First-principles data

tetragonal ZnSn3O4 [P4mm], at 6 GPa; r²SCAN+rVV10; volume: 14.9 Å³/atom
tetragonal RuFe2Pt [P4/mmm]; PBEsol; lattice constant a: 3.828 Å; lattice constant c: 3.505 Å; density: 13.19 g/cm³; mean distance to the nearest neighbour: 2.595 Å
Eu2Fe12Co5 [R-3m]; PBE+U; energy of formation: 0.11 eV/atom
monoclinic ordered Mg0.25Cd0.5Hg0.25Te [Cm]; PBE; mean electron mass: 0.06 m_e
rhombohedral MgZn5Te6 [R3]; MACE-MPA-0 (machine-learned potential); volume: 30.7 Å³/atom
Bi2S3, sheet; LDA; electron affinity: 5.48 eV
rhombohedral Cu2Sc3GaO8 [R-3m], +3% biaxial strain in the (11-20) plane, other dimensions held; MACE-MPA-0 (machine-learned potential); energy relative to the unstrained cell: 19.75 meV/atom; mean in-plane stress, positive in tension: 8.114 GPa
B6N5P [Cm], +2% biaxial strain in the (010) plane, other dimensions held; r²SCAN; mean electron mass: 0.47 m_e
monoclinic KCrP2O7 [C2], on the lattice of KCrAs2O7; r²SCAN; net moment: 0.27 μB/atom
alpha-quartz SiO2 [P3221], -1.2% biaxial strain in the (0001) plane; PBEsol (remark: doubtful); hole mass (harmonic mean over directions): 3.313 m_e
Ni4Cd3Si3 [Pm], +2.4% biaxial strain in the (100) plane; PBEsol; lattice constant a: 5.346 Å; lattice constant b: 3.979 Å; lattice constant c: 6.981 Å; density: 7.339 g/cm³; mean distance to the nearest neighbour: 2.410 Å; shortest distance from Cd to its first shell of neighbours: 2.580 Å
monoclinic ordered Sn0.2Si0.3Ge0.5 [C2]; PBEsol; shortest distance from Sn to its first shell of neighbours: 2.618 Å; longest distance from Sn to its first shell of neighbours: 2.635 Å
rock-salt GaAs [Fm-3m]; PBE+D4; computed band gap: 0.00 eV; vs measured: GaAs (phase not stated): band gap = 1.42 eV (298 K, direct, intrinsic)
V2H [C2/m], +3% biaxial strain in the (001) plane; PBE+rVV10L; density of states within about 0.2 eV of the Fermi level: 0.671 states/eV per atom; mean Fermi velocity: 3.542 10⁵ m/s
Al3AsSb2 [Imm2], -1% biaxial strain in the (001) plane; PBE0@PBE; computed band gap: 2.34 eV
trigonal ordered Cd0.75Hg0.25S0.75Se0.25 [P3m1]; revPBE (remark: doubtful: the gap is so narrow that the bands may be inverted); hole mass (harmonic mean over directions): 0.130 m_e